First-principles data

rVV10 predicts that FeF4 (Cmmm) (remark: not the ground state) has a net magnetization of 0.00 μB/atom.

rVV10 predicts that ordered In0.5Ga0.5S0.75Se0.25 (P3m1) (at 3 GPa) (remark: without LO-TO splitting) has a top zone-centre optical mode of 326 cm^-1.

DFT (LDA) predicts that ordered MgS0.5Se0.25Te0.25 (I-42m) has a formation energy per atom of -1.18 eV atom⁻¹.

DFT-PBEsol predicts that ordered GaP0.5As0.5 (P3m1) (+3.38% shear strain between [11-20] and [1-100]) (remark: without LO-TO splitting) has a top zone-centre optical mode of 372 cm^-1.

DFT-HSE06 predicts that Sc3GaN (Pm-3m) has a N(E) within ~0.4 eV of E_F of 0.368 states/eV per atom.

MACE-MPA-0 (machine-learned potential) gives ordered Mg0.125Zn0.875O (P3m1) (-1.5% biaxial strain in the (0001) plane) a volume per atom of 12.2 Å3/atom.

r2SCAN+D3(BJ) predicts that Be2Cd2MgTe5 (I-4m2) (+1.12% shear strain between [001] and [110]) has an orientationally averaged electronic relative permittivity ε_r,∞ of 6.721 and a mean long-wavelength refractive index of 2.593.

AM05 predicts that MgCdCu (P4/nmm) (on the lattice of MgAgCu) has a calculated energy band gap of 0.00 eV.

DFT-PBEsol gives zincblende MgTe (+2% uniaxial strain along [110]) a strain energy E_s of 1.310 meV atom⁻¹ and a uniaxial stress (+ tensile, − compressive) of 0.631 GPa.

DFT-HSE06 gives Sn2NbS2Se4 (P3m1) (remark: doubtful: it includes the strain energy of another functional's geometry) a formation energy per atom of -0.54 eV atom⁻¹.

PET-MAD-S 1.6 (machine-learned potential) predicts that NaHSe (Ama2) has a shear modulus (VRH average) of 3.19 GPa, an isotropic Young's modulus in the Voigt–Reuss–Hill (VRH) scheme of 8.86 GPa, a Poisson's ratio (Voigt–Reuss–Hill average) of 0.390, a longitudinal wave velocity of the polycrystalline aggregate of 2.773 km s⁻¹, a S-wave velocity of the polycrystalline material of 1.179 km s⁻¹ and an elastic Debye temperature θ_D of 136.0 K.

DFT (LDA) predicts that ordered Mg0.5Cd0.5S0.5Se0.5 (P3m1) (-1% biaxial strain in the (0001) plane) has a volume per atom of 24.2 Å3/atom.

DFT-r2SCAN gives VAlSr2O6 (Fm-3m) a formation energy per atom of -3.17 eV atom⁻¹.

SCAN gives Pb2AlNaO6 (R3) a conduction-band effective mass of 0.28 m₀.

PET-OMAD-S (machine-learned potential) predicts that Ir4In4AlB (C2/m) has a formation energy per atom of -0.30 eV atom⁻¹.

DFT-r2SCAN gives AlPtTi (P6_3/mmc) (-1.2% uniaxial strain along [11-20]) (remark: without LO-TO splitting) a top zone-centre optical mode of 355 cm^-1.